Formula; Symmetry; Theory; Remark; Result; measured
Mo2RuSe4; P-1, No. 2; DFT (r2SCAN); -; computed bandgap energy 0.59 eV; Mo2RuSe4 (Chevrel phase, R-3): band gap = 1.3 eV
Pd7ZnP2; I4/mmm; DFT (r2SCAN); metallic, and in good metals electrons carry most of the heat; "Wiedemann–Franz estimate of the electron thermal conductivity in PBEsol at 300 K 47 W/mK; bulk/shear modulus ratio 3.28; compressional wave velocity 4.98 km s⁻¹; transverse elastic wave velocity vt 2.32 km s⁻¹; mean sound velocity vm 2.61 km s⁻¹; characteristic Debye temperature Θ 316 K; minimum phonon thermal conductivity 0.88 W/mK"; -
Ag2KAsBr6; R3, No. 146; hybrid DFT (HSE06); -; computed bandgap energy 3.01 eV; -
C8H10Br2N6Zn; P-1, No. 2; r2SCAN+rVV10; -; "n-type DOS effective mass 6.0 mₑ; Nc at 300 K 3.7e+20 cm^-3; CB1–CB2 separation 0.11 eV; mh* 7.2 mₑ; density of states effective mass of holes 9.5 mₑ; valence band effective density of states Nv at 300 K 7.4e+20 cm^-3"; -
Na2SrVO9P2; Pnma, No. 62; r2SCAN+U; -; formation enthalpy -2.75 eV atom⁻¹; -
RhMnP2; Pmc2_1, No. 26; DFT (r2SCAN); -; "distance between the nearest rhodium and phosphorus atoms 2.30 angstrom; distance between the nearest manganese and phosphorus atoms 2.34 angstrom"; -
Pt3Pd4Mn2; C2/m, No. 12; DFT (r2SCAN); -; largest spin magnetic moment in an atom-centered sphere 4.13 μB; -
InPS4; C2/m, No. 12; r2SCAN+rVV10; -; "mean atoms-in-molecules (AIM) charge on In 1.44 e; mean atoms-in-molecules (AIM) charge on P 1.51 e; mean atoms-in-molecules (AIM) charge on S -0.74 e"; -